{"compound": "surface reaction CHC(O)CHCC_ads → CCCHC(C)O_ads + H_ads on single-crystal Rh(100)", "method": "rev-vdW-DF2", "remark": "this method missed its lab check", "Ea from the adsorbed reactant [eV]": 0.65}
{"compound": "the reaction cyclo[CH2CH2CHCHCH]* → CpH* + H* on Ir(100)", "method": "RPBE//rev-vdW-DF2", "Ea from the adsorbed reactant [eV]": 0.20}
{"compound": "reaction Ru(Me-amd)2(CO)2* → Ru(Me-amd)(CO)2* + Me-amd* on Ru(0001) precovered with 1.3 Me-amd per nm²", "system": "1.59 nm² cell, Me-amd: N,N'-dimethylacetamidinate", "method": "rev-vdW-DF2", "remark": "this method missed its lab check on clean surfaces' barriers; the search may have missed a lower arrangement of the layer", "Ea from the adsorbed reactant [eV]": 0.41, "saddle-point energy with respect to the gaseous reactant [eV]": -3.84}
{"compound": "surface reaction (CH3)2NNH2(ads) → N(CH3)2(ads) + NH2(ads) on C6H6-covered Mo(110) (1.7 C6H6 per nm²)", "system": "lateral cell area: 1.75 nm²", "method": "optB88-vdW//rev-vdW-DF2", "remark": "the same calculation in rev-vdW-DF2 missed its lab check on clean surfaces' barriers", "Ea from the adsorbed reactant [eV]": 0.20}